Computed values

compound  case  method  mean length of its F-Mo bonds to the surface (before the kick) [Å]  Bader charge of the kicked F (before the kick) [e]  mean Bader charge of the Mo bonded to it (before the kick) [e]
initially clean Mo(100) with 15.2 F atoms added per nm²  recoil ejection of F from the surface, momentum imparted along the outward normal to the topmost atom, F, held to the surface by 2 F-Mo bonds, 0.79 nm² surface cell at 0 K  r²SCAN  2.08  -0.61  0.89